Simulation summary

At the HSE06 + spin-orbit coupling level, holes in B4C (Cm) shows a Seebeck coefficient at 300 K (doping 1e+18 per cm³) of 433 μV/K, a Seebeck coefficient at 300 K (doping 1e+19 per cm³) of 240 μV/K, a Seebeck coefficient at 300 K (doping 1e+20 per cm³) of 84 μV/K and a Seebeck coefficient at 300 K (doping 1e+21 per cm³) of 58 μV/K.